[SevenNet-l3i5 (machine-learned potential)] Ga3Al2N4Sb (R3m, rhombohedral): lowest optical-branch frequency at the BZ center (negative for an imaginary mode) = 36.07 1/cm
[PET-MAD-S 1.6 (machine-learned potential)] Ca2OPo (P4/nmm): lowest optical-branch frequency at the BZ center (negative for an imaginary mode) = 47.29 1/cm